DFT results

compound & space group & case & method & remark & result \\
\hline
wurtzite AlN & P6$_{3}$mc & Al$_{i}$, spin state with total moment 1 μB for defect charge +2 and 0 μB for defect charge +1 & DD-r²SCAN & one charge is never the lowest (negative U) & transition level above valence band (+2/+1) 4.13 eV; transition level below conduction band (+2/+1) 2.52 eV \\
glassy MgSiO$_{3}$ & - & reaction Si-O + HCl → Si-Cl + H-O of one molecule with one Si-O bond, one 1.57 Å Si–O bond chosen for a low transition state, attacked Si bonded to 4 O, leaving O bonded to 1 Si and 1 Mg at 117° to the bond, in the product & r²SCAN+rVV10 & a learned potential made the glass; other bonds change too; the molecule splits at another bond first; the attacked bond doesn't fully break & Bader charge of the attacked Si 3.20 e; Bader charge of the leaving O -1.49 e; Bader charge of the molecule's Cl -0.81 e; Bader charge of the transferred H 0.65 e \\
fluorinated ZnO(10$\bar{1}$0) surface of wurtzite, 11.9 F per nm² & - & surface Zn atom (bonded to 2 O and F, and to F of the adsorbate; 2.6 Å below the adsorbate-free surface's top heavy atom) beside reacted MoF6 (split into F5MoO (with O from the slab, on Zn) and F (on Zn)), coverage = 0.75/nm2 & PBEsol ΔSCF on r²SCAN+rVV10 geometries & its lab check passed, but had no case like this; the surface is metastable, as it has a lower form; its calibration, in a metal, may not carry over; other products may be lower & core-level Zn 2p3/2 binding energy (from the vacuum level of the adsorbate-free surface, calibrated to one measured line) 1028.23 eV \\
wurtzite BeO & P63mc & interstitial Ta & DFT-HSE06 & a lower state may be missing; a further charge may be stable; this method missed its lab check & highest stable charge 5 e; lowest stable charge -5 e \\
amorphous SiO$_{2}$ surface with 4.1 OH groups per nm² & - & band of the O-H stretch of hydrogen-bonded OH bonded to Si (the higher in wavenumber of 2 such; 2 modes per cell) at the reacting site before the step O-H* + (O)2Hf(C5H5)(NMe2)* → (O)3Hf(C5H5)* + HNMe2 (earlier: HfCp(NMe2)3 binds at O-H and loses NMe2 as HNMe2, then the grafted group loses NMe2 as HNMe2 to another O-H), slab model with a cell area of 1.5 nm² & DFT-PBEsol & not checked against measurements; one small patch, and a learned potential made the glass & infrared intensity (per cell, field normal to the surface) 33 km/mol \\
intermediate local minimum on the potential energy surface of the gas-phase protolysis SiBr(NH$_{2}$)$_{3}$ + NH$_{3}$ → Si(NH$_{2}$)$_{4}$ + HBr & - & multiplicity = 1, with the newly formed Si-N bond, the pre-existing H-N bond and no other reacting bond & PBE0-D3(BJ)//ωB97X-D3(BJ) & not checked against measurements & enthalpy at 298 K relative to the separated reactants -21.0 kJ/mol \\
hexagonal La$_{2}$O$_{3}$ & - & C$_{O}$, spin-polarized, total moment 1 μB at charge state +1 and 2 μB at charge state 0, not the lowest-energy structure but a metastable one at charge state +1 & DD-r²SCAN & one charge is never the lowest (negative U); a lower electronic state was found & mass-weighted displacement ΔQ between the charge states (+1/0) 2.50 amu^½ Å; largest displacement of an atom between the charge states (+1/0) 0.11 Å \\
HCOOH* → COOH* + H* on Ru(10$\bar{1}$5) at a DMPD precoverage of 1.2 nm⁻² & - & 1.69 nm² cell, dmpd: 2,4-dimethylpentadienyl & r²SCAN+rVV10//rev-vdW-DF2 & not checked against measurements & reaction energy (each species adsorbed separately) -0.62 eV \\
cubic BN & - & K$_{i}$ migration, path: the lowest for long-range travel, charge +1 & DFT-PBEsol & a rival form or path lies close; not checked against measurements & migration volume (positive if pressure raises the barrier) 2.1 Å³; slope of the migration barrier with tensile biaxial strain in the (001) plane (minimum over orientations) -108 meV/%; slope of the migration barrier with tensile biaxial strain in the (001) plane (maximum over orientations) -18 meV/%; slope of the migration barrier with tensile strain under uniaxial stress along [110] (minimum over orientations) -254 meV/%; slope of the migration barrier with tensile strain under uniaxial stress along [110] (maximum over orientations) 163 meV/% \\
m-ZrO$_{2}$ & - & La$_{Zr}$–Ti$_{Zr}$, charge -2, spin 1/2, about C1 symmetry, nucleus: O with 2 Zr at 2.03 to 2.06 Å and 1 Ti at 2.10 Å, 2.1 Å from the atom with the most spin & DFT-HSE06 & - & principal ¹⁷O hyperfine value (smallest in size) -0.83 MHz; principal ¹⁷O hyperfine value (middle in size) 3.68 MHz; principal ¹⁷O hyperfine value (largest in size) 4.08 MHz; core-polarization part of the isotropic ¹⁷O hyperfine coupling -0.03 MHz \\
gas-phase ligand exchange between HfH$_{2}$I$_{2}$ and SiH$_{4}$ to form HfH$_{3}$I and SiH$_{3}$I & - & - & collision-limit rate theory on ωB97M-V//ωB97X-D3(BJ) & not checked against measurements; no saddle was found, and the real rate may be far lower; a second search found a slower path, over a saddle & log10 of an upper bound on the reaction probability per collision (100 °C, high-pressure limit) -16.7; log10 of an upper bound on the reaction probability per collision (200 °C, high-pressure limit) -13.0; log10 of an upper bound on the reaction probability per collision (300 °C, high-pressure limit) -10.6; log10 of an upper bound on the reaction probability per collision (400 °C, high-pressure limit) -8.9 \\
bare Ir(111) & - & band of the antisymmetric C-H stretch of CH3 bonded to C (4 modes per cell) at the reacting site before the step ZnEt* → Zn* + Et* (earlier: ZnEt2 dissociates at its bond to Et), 1.0 nm² cell & rev-vdW-DF2 & - & mean length of the stretching bonds 1.106 Å \\